Simulation summary

3C-SiC, Mo at the Si position, charge state +2 by PBEsol (partly with r²SCAN force constants) + T-matrix (remark: not checked against measurements; the defect's scattering is probably a little low; a weak resonance can come from the cell's size; from a small supercell, whose images affect the defect strongly) → resonant phonon-scattering frequency 5.1 THz